First-principles data

compound; symmetry; case; functional; remark; result
TiAgIn; -; (11-20) surface slab, roughly 9 Å in thickness, outermost Ag sites occupied by Hg; PBEsol; -; density of states within about 0.2 eV of the Fermi level 0.923 states/eV per atom
HfSe; P63/mmc; -; HISS; -; density of states within about 0.4 eV of the Fermi level 0.271 states/eV per atom
Ga2Al3BAs6; Cm; neutral interstitial Ga, pure-element reservoirs, 72-atom supercell; r2SCAN+D3(BJ); doubtful: it includes the strain energy of another functional's geometry; formation energy 1.37 eV
SrZn2Al6; P4/mmm; Sr-site Ba, substitution level 1/4; r2SCAN; doubtful; density of states within about 0.4 eV of the Fermi level 0.394 states/eV per atom